Calculated properties

We ran HSE06 ΔSCF on r²SCAN+rVV10 geometries on a C atom (in C10H26MoN3O; bonded to 3 H and C; one of 6 alike) of the adsorbed product of the step O-Mo(NtBu)2(NMe2)* + H2O → O-Mo(NtBu)(NHtBu)(NMe2)(OH)* (earlier: Mo(NtBu)2(NMe2)2 binds at O-H and loses NMe2 as HNMe2) on OH-terminated α-cristobalite SiO2(101) bearing 4.9 single Si–OH groups per square nanometer (coverage 0.61 per nm²) (remark: not checked against measurements; the product may have lower forms) and found that its core-level C 1s binding-energy shift (relative to C bonded to 3 H and C in gaseous Mo(NtBu)2(NMe2)2) is 0.60 eV.
We ran HISS on the complex of F with a Ge dangling bond (three Ge neighbors) in the vicinity of the Ge(001)/SiO2 interface (1.0 Å into the Ge from interface 2) (remark: one site in one model; the site was built around H, so may be tight; a lower structure may be missing; not checked against measurements) and found that its binding energy (positive if bound) relative to a free F atom (charge 0 before and after) is 4.48 eV, its binding energy (positive if bound) relative to a free F atom (Fermi level at the VBM of Ge) is 4.48 eV, its binding energy (positive if bound) relative to a free F atom (Fermi level at mid-gap of Ge) is 4.21 eV and its binding energy (positive if bound) relative to a free F atom (Fermi level at the CBM of Ge) is 3.74 eV.
When solid Co(C7H10N2)2(C8H5F3NO)2 (C7H10N2 has SMILES CN(C)c1ccncc1, C8H5F3NO has SMILES [O-]C(=Cc1ccccn1)C(F)(F)F) (molecular crystal, space group P-1, 1 formula unit per primitive cell) is calculated with r²SCAN+rVV10//rev-vdW-DF2 (remark: the same calculation in rev-vdW-DF2 missed its lab check on differences between like compounds; a free molecule has an imaginary mode), the sublimation enthalpy at 298 K is 241.8 kJ/mol.
When the Ca–Hf complex (CaY–HfY) in bixbyite yttrium(III) oxide (charge -1, spin 1/2, on the Y site with 6 O at a mean 2.28 Å and the Y site with 6 O at a mean 2.28 Å, about C1 symmetry, nucleus: Y with 6 O at 2.24 to 2.39 Å, 3.8 Å from the atom with the most spin) is calculated with DD-PBE0 on HSE06 geometries, the net spin on the atom (in its Voronoi cell) is 0.128 electrons.
We ran r²SCAN ΔSCF on r²SCAN+rVV10 geometries on a Ta atom (in F5Ta; bonded to 5 F, and to Cl of the surface) of reacted TaF5 (turned into ClF5Ta (with Cl from the slab, on Si)) on Cl-terminated Si(100)-(2×1) (one Cl per dimer atom) (coverage 0.85 per nm²) (remark: not checked against measurements; other products may be lower; less sure, as electrons probably drifted into a level that the hole pulls down; less sure for a transition metal in a compound) and found that its core-level Ta 4f7/2 binding-energy shift (relative to Ta bonded to 5 F in gaseous TaF5) is -2.44 eV and its final-state (screening) part of the Ta 4f7/2 shift (relative to Ta bonded to 5 F in gaseous TaF5) is -2.01 eV.
When the etch step (*Ge)(*Si)Ge(OH)2 + H2O(g) + H2O(g) → (*Si)Ge(OH)3 + *GeH + H2O(g) (H2O breaking the Ge-Ge back bond, with a second H2O as the proton's relay; once the site has reacted with 1 H2O) on Si0.5Ge0.5(100)-(2×1), with one H on each dimer atom (at the Ge that starts bonded to O at 1.79, O at 1.80, Si at 2.40 and Ge at 2.44 Å, whose 2.44 Å bond breaks, 1.22 nm² cell) is calculated with rev-vdW-DF2//r²SCAN+rVV10 (remark: not checked against measurements; one random arrangement of the alloy), the co-adsorption energy of both molecules before reaction (negative if bound) is -1.03 eV, the reaction energy (from the separated reactants to the separated products) is 0.35 eV, the reaction energy (from the separated reactants to the adsorbed products, before desorption) is -0.10 eV and the desorption energy of the gaseous product is 0.45 eV.
We ran DFT-r2SCAN on an O atom (bonded to 1 In and 2 Ga; 3.64 Å from the defect) at interstitial H (charge -1; as a hydroxyl; nearest metals Ga at 2.4 Å, In at 2.6 Å, Ga at 2.6 Å, Ga at 2.9 Å and In at 3.2 Å) in amorphous In-Ga oxide (In:Ga = 1:5) (remark: not checked against measurements; a learned potential made the glass; metals trap two of the electrons, and in HSE06 such forms are almost never as stable as charge +1; includes a lasting rearrangement of the glass; without the cell's charged background, about 0.2 eV higher per unit of positive charge; with the core hole its sign may differ) and found that its initial-state O 1s binding-energy shift (relative to its element's mean in the defect-free film) is 0.22 eV and its initial-state O 1s binding-energy shift (relative to the same atom without the defect) is -0.01 eV.
When gaseous SiH3Br (name: bromosilane) is calculated with binary-encounter-Bethe (BEB) theory on G0W0 levels//ωB97X-D3(BJ) (remark: not checked against measurements), the total electron-impact ionization cross section at 12 eV is 0.273 Å², the total electron-impact ionization cross section at 15 eV is 1.54 Å², the total electron-impact ionization cross section at 20 eV is 3.88 Å², the total electron-impact ionization cross section at 30 eV is 6.82 Å², the total electron-impact ionization cross section at 50 eV is 8.65 Å² and the total electron-impact ionization cross section at 70 eV is 8.70 Å².
When the reaction (EtCp)* → cyclo[C(CH2CH2)CHCHCHCH]* + H* on Al/Ru-terminated RuAl(110) is calculated with r²SCAN+rVV10//rev-vdW-DF2 (remark: the same calculation in rev-vdW-DF2 missed its lab check; the slab's lower magnetic state isn't used), the activation barrier from the adsorbed reactant is 0.47 eV.
We ran rev-vdW-DF2 on the surface reaction CC(O)O(ads) → CO2(ads) + C(ads) on oxygen-covered Ru(10-15) (14.8 O atoms/nm²) (1.35 nm² cell) (remark: not checked against measurements; the layer rearranges into a higher form than its reference, and a lower one may exist; the surface itself rearranges; the search may have missed a lower arrangement of the layer) and found that its reaction energy (each species adsorbed separately) is -1.50 eV.
We ran PBEsol + Kubo-Greenwood on structurally amorphous Ti54Al36C10 (melt-quenched, atoms at rest) (remark: the same calculation in r2SCAN missed its lab check on glasses; some light atoms bonded to each other; a learned potential made the glass) and found that its residual resistivity is 199 μΩ cm.
We ran a mean-field microkinetic model on rev-vdW-DF2 (worse than guessing on published processes) on thermal ALD of Ni2Al3 on Al-terminated Ni2Al3(10-11) from Ni(dmap)2, then Al(N(CH3)2)3, then H2 (doses: 10 Pa for 2 s then 100 Pa for 10 s then 100 Pa for 10 s, with 5 s purges, dmap: 1-dimethylamino-2-propoxide) (remark: this model missed its lab check; growth from the precursor alone may be false; the precursor already loosens a ligand as it lands; the model has no sink for the precursor's carbon, so any that stays limits growth; saturation is unsure, as dense layers rebuild the surface; self-limited growth, off the film's composition, with solid C favoured) and found that its net Al growth per cycle (200 °C) is 0.00 atoms/nm² and its net Ni growth per cycle (200 °C) is 0.27 atoms/nm².